Simulation summary

gaseous Y(NMe2)2(OH)⁺ (doublet, cation of: bis(dimethylamido)(hydroxo)yttrium) was studied in ωB97X-D3(BJ), where its smallest yttrium–nitrogen internuclear separation (central atom to ligand) equals 2.068 Å, its longest center-to-ligand Y–N distance equals 2.401 Å, its r(Y-O) equals 1.979 Å, its nitrogen–yttrium–nitrogen angle equals 103 deg, its smallest angle subtended at yttrium by its nitrogen and oxygen neighbours equals 102 deg and its widest angle at yttrium between Y–N and Y–O bonds equals 116 deg.